We ran r2SCAN on CsLi2(OH)3 in P21/m, no. 11 and found that its root-mean-square displacement of Cs along one axis at 0 K is 0.047 Å, its root-mean-square displacement of Li along one axis at 0 K is 0.084 Å, its root-mean-square displacement of O along one axis at 0 K is 0.073 Å and its root-mean-square displacement of H along one axis at 0 K is 0.148 Å.
When lithium copper vanadate (LiCuVO4) in Imma, no. 74 is calculated with r2SCAN, the root-mean-square displacement of Li along one axis at 0 K is 0.092 Å, the root-mean-square displacement of Cu along one axis at 0 K is 0.042 Å, the root-mean-square displacement of V along one axis at 0 K is 0.038 Å and the root-mean-square displacement of O along one axis at 0 K is 0.058 Å.
When ZnInAsTe in R3m, no. 160 is calculated with r2SCAN+rVV10, the root-mean-square displacement of Zn along one axis at 0 K is 0.050 Å, the root-mean-square displacement of In along one axis at 0 K is 0.042 Å, the root-mean-square displacement of As along one axis at 0 K is 0.043 Å and the root-mean-square displacement of Te along one axis at 0 K is 0.039 Å.
When BiTa7O19 in P-6c2, no. 188 is calculated with r2SCAN, the root-mean-square displacement of Bi along one axis at 0 K is 0.037 Å, the root-mean-square displacement of Ta along one axis at 0 K is 0.028 Å and the root-mean-square displacement of O along one axis at 0 K is 0.056 Å.
We ran r2SCAN on SrAlSiN3 in P21, no. 4 and found that its root-mean-square displacement of Sr along one axis at 0 K is 0.039 Å, its root-mean-square displacement of Al along one axis at 0 K is 0.041 Å, its root-mean-square displacement of Si along one axis at 0 K is 0.038 Å and its root-mean-square displacement of N along one axis at 0 K is 0.052 Å.
When Pd13Te3 in Fd-3m, no. 227 is calculated with r2SCAN, the root-mean-square displacement of Pd along one axis at 0 K is 0.042 Å and the root-mean-square displacement of Te along one axis at 0 K is 0.040 Å.
We ran r2SCAN on LaYO3 in P21/m and found that its root-mean-square displacement of La along one axis at 0 K is 0.033 Å, its root-mean-square displacement of Y along one axis at 0 K is 0.035 Å and its root-mean-square displacement of O along one axis at 0 K is 0.059 Å.
When Cu2HgGeSeS3 in Cm, no. 8 is calculated with r2SCAN, the root-mean-square displacement of Cu along one axis at 0 K is 0.054 Å, the root-mean-square displacement of Hg along one axis at 0 K is 0.044 Å, the root-mean-square displacement of Ge along one axis at 0 K is 0.041 Å, the root-mean-square displacement of Se along one axis at 0 K is 0.042 Å and the root-mean-square displacement of S along one axis at 0 K is 0.051 Å.
When scandium(III) telluride (Sc2Te3) in P-31c, no. 163 is calculated with r2SCAN+rVV10, the root-mean-square displacement of Sc along one axis at 0 K is 0.049 Å and the root-mean-square displacement of Te along one axis at 0 K is 0.039 Å.
When chalcopyrite zinc tin arsenide is calculated with r2SCAN+rVV10, the root-mean-square displacement of Zn along one axis at 0 K is 0.048 Å, the root-mean-square displacement of Sn along one axis at 0 K is 0.038 Å and the root-mean-square displacement of As along one axis at 0 K is 0.042 Å.
We ran r2SCAN on stannite Cu2BeSnS4 and found that its root-mean-square displacement of Cu along one axis at 0 K is 0.052 Å, its root-mean-square displacement of Be along one axis at 0 K is 0.069 Å, its root-mean-square displacement of Sn along one axis at 0 K is 0.038 Å and its root-mean-square displacement of S along one axis at 0 K is 0.049 Å.
When Sr4SnO6 in R-3c is calculated with r2SCAN, the root-mean-square displacement of Sr along one axis at 0 K is 0.040 Å, the root-mean-square displacement of Sn along one axis at 0 K is 0.030 Å and the root-mean-square displacement of O along one axis at 0 K is 0.059 Å.